DFT results

With HSEsol, we obtain for LiCuI<sub>2</sub> (space group Pmn2<sub>1</sub>) a theoretical band gap E<sub>g</sub> of 3.38 eV.